DFT results

r2SCAN run on tetragonal CaPt3P(100) (I4mm, No. 107), thickness t = 6.0 Å finished: nearest-neighbor distance averaged over all atoms = 2.412 Å, distance between the top and bottom atomic planes of the slab = 4.460 Å, minimum distance between any two atoms = 2.216 Å
r2SCAN run on hexagonal CaNbB4(11-20) (P6/mmm, No. 191), thickness t = 6.2 Å finished: nearest-neighbor distance averaged over all atoms = 1.995 Å, distance between the top and bottom atomic planes of the slab = 5.650 Å, minimum distance between any two atoms = 1.666 Å
r2SCAN run on tetragonal ZrCoGe(100) (P4/nmm, No. 129), thickness t = 13.3 Å finished: nearest-neighbor distance averaged over all atoms = 2.470 Å, distance between the top and bottom atomic planes of the slab = 11.79 Å, minimum distance between any two atoms = 2.317 Å
r2SCAN run on tetragonal Sc2Ti2Sn2O(100) (I4/mmm, No. 139), thickness t = 10.3 Å finished: nearest-neighbor distance averaged over all atoms = 2.360 Å, distance between the top and bottom atomic planes of the slab = 8.549 Å, minimum distance between any two atoms = 1.987 Å
r2SCAN run on monoclinic Zr8N2O3(110) (C2/m, No. 12), thickness t = 11.0 Å finished: nearest-neighbor distance averaged over all atoms = 2.217 Å, distance between the top and bottom atomic planes of the slab = 9.308 Å, minimum distance between any two atoms = 2.171 Å
r2SCAN run on cubic IrPtSi(110) (F-43m, No. 216), thickness t = 8.0 Å finished: nearest-neighbor distance averaged over all atoms = 2.408 Å, distance between the top and bottom atomic planes of the slab = 5.966 Å, minimum distance between any two atoms = 2.371 Å
r2SCAN run on hexagonal Cr2MoVN4(11-20) (P-6m2, No. 187), thickness t = 4.1 Å finished: nearest-neighbor distance averaged over all atoms = 1.953 Å, distance between the top and bottom atomic planes of the slab = 2.689 Å, minimum distance between any two atoms = 1.885 Å
r2SCAN run on V4Co5 (I4/mmm), (100) surface, 7.6 Å film finished: nearest-neighbor distance averaged over all atoms = 2.359 Å, distance between the top and bottom atomic planes of the slab = 6.602 Å, minimum distance between any two atoms = 2.331 Å
r2SCAN run on trigonal molybdenum hemicarbide (Mo2C) (P-31m, No. 162), (10-10)-oriented surface, thickness t = 13.5 Å finished: nearest-neighbor distance averaged over all atoms = 2.076 Å, distance between the top and bottom atomic planes of the slab = 12.07 Å, minimum distance between any two atoms = 1.995 Å
r2SCAN run on rhombohedral RbTlI2(10-10) (R-3m, No. 166), thickness t = 5.8 Å finished: nearest-neighbor distance averaged over all atoms = 3.318 Å, minimum distance between any two atoms = 3.087 Å
r2SCAN run on tetragonal SrCuZnGe2(100) (P4/nmm, No. 129), thickness t = 6.4 Å finished: nearest-neighbor distance averaged over all atoms = 2.644 Å, distance between the top and bottom atomic planes of the slab = 4.682 Å, minimum distance between any two atoms = 2.391 Å
r2SCAN run on Hf3TiP4 (P3m1), (11-20) surface, 9.0 Å film finished: nearest-neighbor distance averaged over all atoms = 2.470 Å, distance between the top and bottom atomic planes of the slab = 7.697 Å, minimum distance between any two atoms = 2.330 Å
r2SCAN run on monoclinic La5Ir2Zn5(100) (C2/m, No. 12), thickness t = 17.2 Å finished: nearest-neighbor distance averaged over all atoms = 2.720 Å, distance between the top and bottom atomic planes of the slab = 16.58 Å, minimum distance between any two atoms = 2.479 Å
HSE06 run on ReO3-type calcium zirconium hexafluoride(001), thickness t = 8.5 Å finished: nearest-neighbor distance averaged over all atoms = 2.026 Å, distance between the top and bottom atomic planes of the slab = 8.494 Å, minimum distance between any two atoms = 1.904 Å
r2SCAN run on Sc2Mo2C3 (C2/m), (001) surface, 15.5 Å film finished: nearest-neighbor distance averaged over all atoms = 2.101 Å, distance between the top and bottom atomic planes of the slab = 13.70 Å, minimum distance between any two atoms = 1.922 Å
r2SCAN run on GaAlNAs (P2221), (110) surface, 3.6 Å film finished: nearest-neighbor distance averaged over all atoms = 1.953 Å, distance between the top and bottom atomic planes of the slab = 2.912 Å, minimum distance between any two atoms = 1.783 Å
r2SCAN run on orthorhombic Ca3RhCu(001) (Pmmn, No. 59), thickness t = 12.9 Å finished: nearest-neighbor distance averaged over all atoms = 2.751 Å, distance between the top and bottom atomic planes of the slab = 11.69 Å, minimum distance between any two atoms = 2.447 Å
r2SCAN run on tetragonal PtNi2CuAl4(110) (P4mm, No. 99), thickness t = 6.2 Å finished: nearest-neighbor distance averaged over all atoms = 2.491 Å, distance between the top and bottom atomic planes of the slab = 4.470 Å, minimum distance between any two atoms = 2.374 Å
PBEsol run on tetragonal Nb5Mo4Fe(101) (P4/mmm, No. 123), thickness t = 9.3 Å finished: nearest-neighbor distance averaged over all atoms = 2.587 Å, distance between the top and bottom atomic planes of the slab = 8.392 Å, minimum distance between any two atoms = 2.298 Å
r2SCAN run on tetragonal TiNb2CN2(110) (I4/mmm, No. 139), thickness t = 4.3 Å finished: nearest-neighbor distance averaged over all atoms = 2.120 Å, distance between the top and bottom atomic planes of the slab = 2.397 Å, minimum distance between any two atoms = 2.105 Å
PBEsol run on tetragonal Gd2AgZn(110) (P4/mmm, No. 123), thickness t = 10.1 Å finished: nearest-neighbor distance averaged over all atoms = 2.996 Å, distance between the top and bottom atomic planes of the slab = 7.666 Å, minimum distance between any two atoms = 2.983 Å
r2SCAN+D3(BJ) run on monoclinic V2Te3 (C2/m, No. 12), 2D sheet, 1-layer-thick film finished: nearest-neighbor distance averaged over all atoms = 2.661 Å, thickness between the outermost atoms = 4.620 Å, lattice parameter a = 3.321 Å, lattice parameter b = 19.60 Å
PBEsol run on tetragonal Au5CuBi4(110) (I4, No. 79), thickness t = 18.2 Å finished: nearest-neighbor distance averaged over all atoms = 2.707 Å, distance between the top and bottom atomic planes of the slab = 16.68 Å, minimum distance between any two atoms = 2.524 Å
r2SCAN run on Sb4Se3Te3 (Immm), (001) surface, 10.8 Å film finished: nearest-neighbor distance averaged over all atoms = 2.901 Å, distance between the top and bottom atomic planes of the slab = 8.690 Å, minimum distance between any two atoms = 2.792 Å
r2SCAN run on half-Heusler ThRhSb(110), thickness t = 4.7 Å finished: nearest-neighbor distance averaged over all atoms = 2.586 Å, distance between the top and bottom atomic planes of the slab = 2.644 Å
r2SCAN run on monoclinic AgCuO2(010) (P21/c, No. 14), thickness t = 8.2 Å finished: nearest-neighbor distance averaged over all atoms = 1.891 Å, distance between the top and bottom atomic planes of the slab = 7.516 Å, minimum distance between any two atoms = 1.747 Å
PBEsol run on Na2TiNi2S4 (C2/m), (010) surface, 5.2 Å film finished: nearest-neighbor distance averaged over all atoms = 2.304 Å, distance between the top and bottom atomic planes of the slab = 4.296 Å, minimum distance between any two atoms = 2.088 Å
r2SCAN run on orthorhombic MgRhIn2(001) (Cmcm, No. 63), thickness t = 12.6 Å finished: nearest-neighbor distance averaged over all atoms = 2.716 Å, distance between the top and bottom atomic planes of the slab = 11.51 Å, minimum distance between any two atoms = 2.632 Å
r2SCAN run on rhombohedral Ca2Mg4Zn(0001) (R-3m, No. 166), thickness t = 7.4 Å finished: nearest-neighbor distance averaged over all atoms = 2.939 Å, distance between the top and bottom atomic planes of the slab = 5.387 Å, minimum distance between any two atoms = 2.694 Å
PBEsol run on tetragonal HfTaC2(100) (P4/nmm, No. 129), thickness t = 6.4 Å finished: nearest-neighbor distance averaged over all atoms = 2.135 Å, distance between the top and bottom atomic planes of the slab = 4.739 Å, minimum distance between any two atoms = 2.087 Å
PBEsol run on trigonal ordered Cs0.5Na2.5Bi(11-20) (P3m1, No. 156), thickness t = 8.2 Å finished: nearest-neighbor distance averaged over all atoms = 3.214 Å, distance between the top and bottom atomic planes of the slab = 7.355 Å, minimum distance between any two atoms = 3.055 Å
PBEsol run on orthorhombic Co3PdNi(001) (Cmcm, No. 63), thickness t = 6.0 Å finished: nearest-neighbor distance averaged over all atoms = 2.418 Å, distance between the top and bottom atomic planes of the slab = 4.429 Å, minimum distance between any two atoms = 2.355 Å